KTi₂F₇ (P2/m, #10)
functional: r2SCAN+U
bulk modulus B: 85 GPa

Sr₂SnTe₄ (Ama2, #40)
functional: r2SCAN+rVV10
bulk modulus B: 25 GPa

YGa (Cmcm, #63)
functional: r2SCAN
bulk modulus B: 72 GPa

Co₂WAl (P4/mmm, #123)
functional: r2SCAN
bulk modulus B: 182 GPa

CuAsF₆ (P3̄1c, #163)
functional: r2SCAN
bulk modulus B: 23 GPa

Y₂Ru₅SnSi₂ (P4/mbm, #127)
functional: r2SCAN
bulk modulus B: 179 GPa

TiCuGe (Pnma)
functional: r2SCAN
bulk modulus B: 148 GPa

CsLaCdTe₃ (Cmcm, #63)
functional: r2SCAN+rVV10
bulk modulus B: 20 GPa

La₂RuZn₂ (C2/m, #12)
functional: r2SCAN
bulk modulus B: 56 GPa

Y₂Cu₂GeSi (P6̄m2, #187)
functional: r2SCAN
bulk modulus B: 99 GPa

Pd2CrSe4 (P4122)
functional: r2SCAN
bulk modulus B: 89 GPa

InCr₅Se₈ (C2/m, #12)
functional: r2SCAN
bulk modulus B: 52 GPa

Sc₃AsS₂ (P3̄m1, #164)
functional: r2SCAN
bulk modulus B: 99 GPa

Li₃BN₂ (P2₁/c, #14)
functional: r2SCAN
bulk modulus B: 66 GPa

C₁₃H₂₂B₂N₂Zn (P1̄, #2)
functional: r2SCAN+rVV10
bulk modulus B: 12 GPa

Rb₄Mg₃H₁₀ (Cmce, #64)
functional: r2SCAN
bulk modulus B: 22 GPa

La₂WMoC₃ (Cm, #8)
functional: r2SCAN
bulk modulus B: 138 GPa

CuPt-type PtAg
functional: r2SCAN
bulk modulus B: 182 GPa

AgRhTe₄ (P2/m, #10)
functional: r2SCAN+rVV10
bulk modulus B: 43 GPa

La4RuAu3 (Pm)
functional: r2SCAN
bulk modulus B: 67 GPa

BaSrAgBi (F4̄3m, #216)
functional: r2SCAN+rVV10
bulk modulus B: 33 GPa

MgNiB₄ (Cmmm, #65)
functional: r2SCAN
bulk modulus B: 194 GPa

Ba2SrYS4 (P2/m)
functional: r2SCAN+rVV10
bulk modulus B: 60 GPa

Ru₅Al₄Ge (P4/mmm, #123)
functional: r2SCAN
bulk modulus B: 223 GPa